Simulation summary

crystal & symmetry & functional & density [g/cm³] & cohesive energy [eV/atom] & states at Fermi level [per eV per atom] \\
\hline
Rb4Au7Sn2 & R-3m & r2SCAN & 8.22 & 2.96 & 0.26 \\